DFT results

DD-PBE0 on HSE06 geometries predicts that an Ag dopant on a Hf site in hafnium zirconate in Pc (polar orthorhombic phase, Hf and Zr in alternate (001) planes, charge 0, spin 1/2, about C1 symmetry, nucleus: Ag with 5 O at 1.99 to 2.53 Å, part of the defect, 2.53 Å from the atom with the most spin) has a Voronoi spin population of the atom of 0.045 electrons.